An O atom (neighbours Ga at 1.85 Å (which has 4 O), Zn at 1.94 Å (4 O), In at 2.15 Å (4 O); 2.47 Å from the defect) at an O vacancy (charge +2; the missing O was bonded to 1 In, 1 Ga and 1 Zn; nearest metals In at 2.3 Å, Zn at 2.4 Å, Ga at 2.8 Å, In at 3.1 Å and Ga at 3.4 Å) in low-density amorphous structure of InGaZnO4 at 5.24 grams per cubic centimetre (1 eV broadening, energies calibrated against the measured ZnO peak) was studied in r2SCAN with half a core hole (remark: not checked against measurements; a learned potential made the glass), where its peak cross-section of the O K-edge absorption (1st of 3 peaks) equals 0.92 Mb, its peak cross-section of the O K-edge absorption (2nd of 3 peaks) equals 1.13 Mb and its peak cross-section of the O K-edge absorption (3rd of 3 peaks) equals 0.51 Mb.